Calculated properties

Within r2SCAN+rVV10, Bi_2 cluster on monolayer MoTe2 (lowest-energy 3D or upright configuration) is found to have a shortest Bi-Bi distance within the cluster of 2.67 Å, a shortest distance to a surface Te atom of 3.66 Å, a net Bader charge on the cluster of 0.03 e, a net Hirshfeld spin moment on the cluster of 0.1 μB and an adhesion energy against the free cluster frozen in this shape (positive if bound) of 0.35 eV.